Simulation summary

compound & symmetry & case & method & remark & result \\
\hline
Ca8PdAu5 & No. 82 & neutral vacant Au site (Vac_Au) (site 1 of 2), 28-atom cell, from the pure elements & DFT (LDA) & doubtful: it includes the strain energy of another functional's geometry & E_f 1.5 eV \\
delafossite PtCoO2 & - & O-site P (P_O), 1 in 14 & DFT (PBEsol) & - & substitution energy 3.0 eV \\